Computed values

According to r2SCAN meta-GGA, In2IrO6 (space group #136) has an Ir spin moment magnitude (with SOC) of 0.26 μ_B. According to r2SCAN meta-GGA, GdTi6Sn4 (space group #166) has a Gd spin moment magnitude (with SOC) of 7.12 μ_B, a Ti spin moment magnitude (with SOC) of 0.90 μ_B and a net spin magnetisation including spin-orbit coupling of 0.52 μB per formula unit. According to r2SCAN+rVV10, IrBr3Cl (space group #9) has an Ir spin moment magnitude (with SOC) of 0.20 μ_B. According to r2SCAN+rVV10, NbI3 (space group #15) has a Nb spin moment magnitude (with SOC) of 1.13 μ_B.